DFT results

With DFT (PBEsol), we obtain for wurtzite AlN with Ca on 8.33% of the cation sites and Sn on 8.33% of the cation sites (stress-free, one quasi-random Al40Ca4Sn4N48 cell, single domain) (remark: not checked against measurements) a stiffness coefficient C11 of 316 GPa, a stiffness coefficient C12 of 126 GPa, a stiffness coefficient C13 of 108 GPa, a stiffness coefficient C33 of 292 GPa and a stiffness coefficient C44 of 91 GPa.

Calculations on a single Ir adatom at an A step (with a square microfacet) of Ru(0001) with DFT (PBEsol) (remark: the same calculation in r2SCAN+rVV10 missed its lab check on metal adatoms) yield an E_ads(step foot) relative to the gas-phase atom (negative = exothermic) of -8.199 eV.

With HSE06 + Boltzmann transport with a constant mean free path, we obtain for NbRh (P4/mmm) (DFT-r2SCAN optimised crystal structure) (remark: not checked against measurements; the lattice has imaginary phonons at 295 K in one or more functionals) a transverse orbital magnetoresistance Δρ/ρ at Bλ = 100 T nm (averaged over three axes) of 0.37 %, a transverse orbital magnetoresistance Δρ/ρ at Bλ = 1000 T nm (averaged over three axes) of 13 %, an ordinary (orbital) longitudinal magnetoresistance averaged over three axes at a field–mean-free-path product of 100 T nm of 0.14 % and an ordinary (orbital) longitudinal magnetoresistance averaged over three axes at a field–mean-free-path product of 1000 T nm of 5.4 %.

Calculations on an O atom (bonded to 2 Si at 1.62 to 1.64 Å with an angle of 131°; 3.9 Å from the defect's centre; 1.7 Å into the Si from the interface) at a regular Si-Si bond with added H (charge 0; spin moment 1 μB; 0.5 Å into the Si from the interface) in a stack of SiO2-covered Si(001) (model #3) with PBEsol ΔSCF on HSE06 geometries (remark: atoms' shifts narrowly missed their lab check; one small model of the interface; the mean of any spin-split line; the passivant doesn't stay bonded at the defect; the named bond stays whole, and another breaks; includes this model's interface dipole) yield an E_B − ⟨E_B⟩ for O 1s (average taken inside the amorphous SiO2 without the defect) of -1.54 eV.

Calculations on the Zn interstitial in diamond-cubic Ge (Fd-3m) (charge state 0, 1×10²⁰ defects per cm³) with PBEsol (partly with r2SCAN force constants) + T-matrix and Boltzmann transport (remark: the same calculation in r2SCAN missed its lab check; from a small supercell, whose images affect the defect strongly; the host's gap nearly or wholly closes in this functional; sensitive to a small gap between the defect's levels) yield an average defect scattering rate of 0.5 THz phonons from the force-constant difference alone of 0.054 ns⁻¹, an average defect scattering rate of 1 THz phonons from the force-constant difference alone of 0.92 ns⁻¹, an average defect scattering rate of 1.5 THz phonons from the force-constant difference alone of 24 ns⁻¹, an average defect scattering rate of 2 THz phonons from the force-constant difference alone of 42 ns⁻¹, an average defect scattering rate of 3 THz phonons from the force-constant difference alone of 35 ns⁻¹ and an average defect scattering rate of 4 THz phonons from the force-constant difference alone of 51 ns⁻¹.

Calculations on the reaction Si-H* + MoO2Cl2 → Si-MoO2Cl* + HCl on Si(110), with one H on each top Si atom (1.25 nm² cell) with r2SCAN+rVV10 (remark: not checked against measurements; the product isn't quite the equation's) yield an energy of the separated products relative to the separated reactants of 0.80 eV.

With harmonic transition-state theory on RPBE//rev-vdW-DF2, we obtain for the conversion of adsorbed CHC(O)CHC(C)O and adsorbed oxygen into adsorbed CC(O)CHC(C)O and adsorbed OH on Rh(211) a log10 of the forward rate constant in site⁻¹ s⁻¹ at 200 °C and unit coverages of -1.3, a log10 of the forward rate constant in site⁻¹ s⁻¹ at 300 °C and unit coverages of 1.1, a log10 of the forward rate constant in site⁻¹ s⁻¹ at 400 °C and unit coverages of 2.9 and a log₁₀(k_−1/s⁻¹), reverse step, per site with θ = 1 for each reacting adsorbate, T = 300 °C of -5.5.

With transition-state theory on RPBE//r2SCAN+rVV10, we obtain for the ligand transfer F* + SiCl4 → Cl* + SiFCl3, which hands Cl to a top La atom (originally bonded to 9 F; already with 2 Cl in place of as many F) on LaF3(0001) (1.33 nm² cell) (remark: r2SCAN+rVV10 missed its lab check on barriers; a higher saddle may lie on the way; other bonds change too) a log10 of the reaction rate per free site (s⁻¹) from the gas at 1 Torr and 150 °C of -16.5, a log10 of the reaction rate per free site (s⁻¹) from the gas at 1 Torr and 250 °C of -13.2 and a log10 of the reaction rate per free site (s⁻¹) from the gas at 1 Torr and 350 °C of -10.9.

Calculations on the gas-phase reaction PH2Br → PH2 + Br with ωB97M(2)//PBE0-D3(BJ) yield an enthalpy of bond dissociation at 298 K of 269.9 kJ/mol.

Calculations on 1T-SnS2 monolayer, free-standing, with one top-side S point vacancy and one Au atom with r2SCAN+rVV10 (remark: this method missed its lab check) yield an E_sheet + E_free atom − E_sheet+atom at the most stable site of 3.31 eV, a transition-state energy for penetration relative to the free atom of -1.73 eV, an energy of the Au atom at its global minimum site, bulk Au as reference of 0.51 eV, a transition-state energy for passing through the sheet, relative to bulk Au of 2.08 eV, a relative energy of the deepest site (zero: adatom on pristine sheet) of -1.42 eV and a transition-state energy for passing through the sheet, relative to an adatom on the pristine sheet of 0.16 eV.

With rev-vdW-DF2, we obtain for AlCp adsorbed on Al-terminated γ-TiAl(110) (remark: this method missed its lab check) a formation energy (against AlCp(g)) of -2.02 eV and an E_form (ref. Al(s), CH4(g), H2(g)) of 4.70 eV.

Calculations on the aqueous conversion of [MoO2(H3SiO4)2(OH)]⁻ (trigonal bipyramidal, singlet, ligand bound by 2 O, protonated at O ×6) to [MoO2(H2SiO4)(H3SiO4)(H2O)]⁻ (octahedral, singlet, ligand bound by 3 O, protonated at O ×5) (balanced by liquid water; ligand, in any protonation state: silicate) with r2SCAN-D4/SMD//B3LYP-D4 with no outer waters (remark: not checked against measurements) yield a ΔG⦵ at 25 °C of -1.2 kJ/mol.